Within DFT (r2SCAN), Al2GaIn3P6 in C222 is found to have an absorption edge at α = 10 μm⁻¹ of 2.768 eV, an optical reflectance for 589 nm light of 29.71 %, an index of refraction at 589 nm of 3.394, an extinction coefficient at 589 nm of 0.093, an index of refraction at 193 nm of 1.504 and an extinction coefficient at 193 nm of 2.733.